Simulation summary

1. hydroxylated α-Al2O3(0001) surface with 15.3 bridging OH groups per nm², surface O atom (bonded to 2 Al, and to Ti of the adsorbate; level with the adsorbate-free surface's top heavy atom; one of 3 alike) beside the adsorbed product of the step O-H* + (O)2TiCl2* → (O)3TiCl* + HCl (earlier: TiCl4 binds at O-H and loses Cl as HCl, then the grafted group loses Cl as HCl to another O-H), 0.73 nm⁻² coverage: r2SCAN+rVV10 (remark: the product may have lower forms) minimum O–Al bond length 1.84 Å, distance from O to its farthest bonded Al neighbor 1.97 Å, O–Ti bond length to the adsorbate 1.78 Å